(Sr,Be)Ox-inserted amorphous SiO₂/HfO₂ (inserted cations: 75% Sr, 25% Be) / DFT (r2SCAN) (remark: a learned potential made the glass) / Vt shift -0.960 V / thickness increase 2.13 Å / formation energy per cation from the crystalline oxide -0.859 eV